Crystal, Symmetry, Case, Theory, Remark, Calculated energy gap [eV], lab value
Ni3Ge4, C2/m, -, DFT-r2SCAN, -, 0.00, -
tantalum tetrafluoride, No. 139, -, DFT-HSE06, -, 0.00, -
SnTaMoS6, P3m1, at 3 GPa, M06-SX, -, 0.00, -
Cd2AuZn3, No. 166, "(0001) biaxial strain, ε = -1%", DFT-r2SCAN, -, 0.00, -
IrCuAl2, Cmme, "-2.4% uniaxial strain along [010], other dimensions held", DFT-PBEsol, -, 0.00, -
SiO2, P1, "+2% uniaxial strain along [100], other dimensions held", B3LYP, -, 7.75, "unstrained SiO2 (amorphous, fused silica): band gap 8.7 eV"
tin telluride, No. 62, +1% strain applied along the [010] axis, rev-vdW-DF2, doubtful: the gap is so narrow that the bands may be crossed or inverted, 0.08, "unstrained SnTe (phase not stated): band gap 0.3 eV (4 K, approximate)"
LiScTiCoCu2Al3, Pm, -, DFT (LDA), -, 0.00, -
Ag7Ga2, P-3m1, -, PBEsol+D3(BJ), -, 0.00, -
C34H22S4, No. 12, P = 1.5 GPa, SCC-DFTB+LJ (tight binding), -, 0.91, -
AuPTe, Cm, +1.2% uniaxial strain along [010], MGGAC, -, 0.00, -
PbMg5Se4Te2, No. 156, -, DFT-HSE06, -, 1.98, -
InGa6N4As3, No. 160, "(0001) biaxial strain, ε = +0.5%", DFT-HSE06, -, 0.00, -
Hf2Ta3Si4, No. 14, -, HSE12+SOC, -, 0.00, -
CsCrTe2, No. 160, "ε_biax = +1% in the (0001) plane, all other strains zero", DD-r2SCANH, -, 1.01, -
HfPt2S2Se4, P-3m1, on the lattice of TiPt2S2Se4, MS0, doubtful: the gap is so narrow that the bands may be crossed or inverted, 0.03, -